DFT results

a single Ru adatom on Cu(100) with Ag in a quarter of its top layer was studied in transition-state theory on RPBE with r2SCAN+rVV10's prefactor (remark: not checked against measurements; the adatom is metastable, as it's lower once it enters or rearranges the surface; the added element's arrangement is assumed; the prefactor is assumed, and may be tenfold off), where its rate per path of exchange with a surface atom (25 °C) equals 5.8e+08 s⁻¹, its rate per path of exchange with a surface atom (100 °C) equals 3.5e+09 s⁻¹, its rate per path of exchange with a surface atom (250 °C) equals 2.7e+10 s⁻¹ and its rate per path of exchange with a surface atom (400 °C) equals 8.4e+10 s⁻¹. Within transition-state theory on r2SCAN+rVV10, a single Cu adatom on Mo(110) with Sb in a quarter of its top layer (remark: not checked against measurements; a lower site may have been missed; the added element's arrangement is assumed; the prefactor is assumed, and may be tenfold off) is found to have a rate per path of exchange with a surface atom (25 °C) of 390 s⁻¹, a rate per path of exchange with a surface atom (100 °C) of 38000 s⁻¹, a rate per path of exchange with a surface atom (250 °C) of 6.9e+06 s⁻¹ and a rate per path of exchange with a surface atom (400 °C) of 1.2e+08 s⁻¹. Within transition-state theory on PBEsol with r2SCAN+rVV10's prefactor, a single W adatom on W(110) with Ni in a quarter of its top layer (remark: not checked against measurements; the added element's arrangement is assumed; the prefactor is assumed, and may be tenfold off) is found to have a rate per path of exchange with a surface atom (25 °C) of 6.1e-13 s⁻¹, a rate per path of exchange with a surface atom (100 °C) of 5.5e-08 s⁻¹, a rate per path of exchange with a surface atom (250 °C) of 0.024 s⁻¹ and a rate per path of exchange with a surface atom (400 °C) of 33 s⁻¹. Within transition-state theory on PBEsol with r2SCAN+rVV10's prefactor, a single Ru adatom on Ta(110) with Sn in a quarter of its top layer (remark: not checked against measurements; the added element's arrangement is assumed; the prefactor is assumed, and may be tenfold off) is found to have a rate per path of exchange with a surface atom (25 °C) of 0.0080 s⁻¹, a rate per path of exchange with a surface atom (100 °C) of 6.5 s⁻¹, a rate per path of exchange with a surface atom (250 °C) of 13000 s⁻¹ and a rate per path of exchange with a surface atom (400 °C) of 920000 s⁻¹.